Crystal; Symmetry; Case; Theory; Remark; Result
CH₃CO* dissociation to CH₂CO* + H* on Si-terminated IrSi(011) (cell axes ordered b < a < c); -; -; harmonic transition-state theory on RPBE//rev-vdW-DF2; -; "log10 of the forward rate constant in s⁻¹ (200 °C) 0.4; log10 of the forward rate constant in s⁻¹ (300 °C) 2.5; log10 of the forward rate constant in s⁻¹ (400 °C) 4.0; log10 of the backward rate constant in s⁻¹ (300 °C, per site at unit coverages) 6.0"
gas-phase reaction Ni(CO)3(thf) → Ni(CO)2(thf) + CO; -; thf: tetrahydrofuran; a collision-limit estimate on r²SCAN-D4//PBE0-D3(BJ); not checked against measurements; "log10 of an upper bound on the high-pressure rate constant in s⁻¹ (200 °C) 3.2; log10 of an upper bound on the high-pressure rate constant in s⁻¹ (300 °C) 5.7; log10 of an upper bound on the high-pressure rate constant in s⁻¹ (400 °C) 7.5"
cubic CZr; Fm3̄m; slip by 1/2[1-10] on (111); RPBE on r²SCAN geometries; not checked against measurements; unstable stacking fault energy (relaxed only along the normal) 3052 mJ/m²
oxidative addition reaction Pt(CH₃)₂(CO) + H₂ → PtH₂(CH₃)₂(CO) in the gas phase; -; -; ωB97X-D3(BJ); "a species has a lower, rearranged form; a species is a high-lying triplet, not what would really form"; "H-H distance (broken bond, in the product) 2.08 Å; H-H Mayer bond order (broken bond, in the product) 0.04; Pt-H distance (shorter new bond in the product) 1.57 Å; Pt-H Mayer bond order (shorter new bond in the product) 0.82; Pt-H distance (longer new bond in the product) 1.62 Å; Pt-H Mayer bond order (longer new bond in the product) 0.84"